DFT results

Compound & Symmetry & System & Functional & Remark & Log10 of the vacancies per host atom needed to trap half of the P (100 °C) & Log10 of the vacancies per host atom needed to trap half of the P (400 °C) & Log10 of the vacancies per host atom needed to trap half of the P (800 °C) \\
\hline
orthorhombic nickel monosilicide & Pnma, #62 & phosphorus trapped by the silicon vacancy & r2SCAN & not checked against measurements & -58.5 & -32.6 & -20.6 \\